First-principles data

We ran r²SCAN+rVV10 on a surface Ga atom (bonded to 4 N; 2.7 Å below the surface's top heavy atom; one of 6 alike) of GaN(10-10) with 1 ML of NH₂ on Ga and 1 ML of H on N (1 ML = one per top-layer atom of that element) and found that its shortest bond length Ga-N is 1.93 Å and its longest bond length Ga-N is 1.94 Å.